Simulation summary

Formula & System & Functional & Density of states within about 0.2 eV of the Fermi energy [states/eV per atom] \\
\hline
WTe2 (tungsten(IV) telluride) & two-dimensional structure & GGA-PBE & 0.162 \\